{"compound": "Cs3SrPb2Cl9", "space_group": "P-3m1", "method": "DFT-r2SCAN", "formation energy [eV/atom]": -2.05}
{"compound": "Cd3 Nb2 Sb4", "space_group": "P-43m", "method": "DFT-PBEsol", "formation energy [eV/atom]": 0.29}
{"compound": "Cd1 Hg2 S3 Sn1 Te1", "space_group": "I4/mmm", "method": "DFT-PBE", "formation energy [eV/atom]": -0.19}
{"compound": "Cl1 O1 Pr1", "space_group": "P4/nmm", "method": "SevenNet-0 (machine-learned potential)", "formation energy [eV/atom]": -3.08, "observed": "formation enthalpy = -1014 kJ/mol, or -3.503 eV/atom (298 K)"}
{"compound": "Ge1 O4 Si1", "space_group": "P2_12_12", "method": "MACE-MPA-0 (machine-learned potential)", "formation energy [eV/atom]": -2.22}
{"compound": "Mg2GeSiN4", "space_group": "Pc", "method": "DFT (LDA)", "formation energy [eV/atom]": -1.33}
{"compound": "Cl4 Pb1 Sn1", "space_group": "Pmn2_1", "method": "revTPSS", "remark": "doubtful: it includes the strain energy of another functional's geometry", "formation energy [eV/atom]": -1.11}
{"compound": "Cd1 N1 Sb1 Si1", "space_group": "P3m1", "method": "SevenNet-0 (machine-learned potential)", "formation energy [eV/atom]": 0.05}
{"compound": "Cd1 Co1 Te2", "space_group": "R3m", "method": "DFT-PBEsol", "remark": "not the ground state; doubtful", "formation energy [eV/atom]": 0.07}
{"compound": "Cl2 Y1 Zr1", "space_group": "R3m", "method": "PBE+D3(BJ)", "formation energy [eV/atom]": -1.44}
{"compound": "alpha-Ga2O3", "method": "DFT (LDA)", "remark": "doubtful: it includes the strain energy of another functional's geometry", "formation energy [eV/atom]": -2.19, "observed": "Ga2O3 (β, monoclinic, C2/m): formation enthalpy = -1089.1 kJ/mol, or -2.2576 eV/atom"}
{"compound": "SnGe", "space_group": "Fmmm", "method": "SevenNet-0 (machine-learned potential)", "formation energy [eV/atom]": 0.13}
{"compound": "wurtzite CdS", "method": "DFT-PBEsol", "formation energy [eV/atom]": -0.62, "observed": "formation enthalpy = -161.9 kJ/mol, or -0.839 eV/atom (single crystal, 298 K)"}
{"compound": "Zn2SeTe", "space_group": "P3m1", "method": "PBE+D3", "remark": "doubtful: it includes the strain energy of another functional's geometry", "formation energy [eV/atom]": -0.53}
{"compound": "Ca3 F8 Zn1", "space_group": "Pm-3m", "method": "DFT-PBEsol", "formation energy [eV/atom]": -3.47}
{"compound": "Cd1 Hg2 Te3", "space_group": "P3m1", "method": "DFT (LDA)", "remark": "doubtful: it includes the strain energy of another functional's geometry", "formation energy [eV/atom]": -0.14}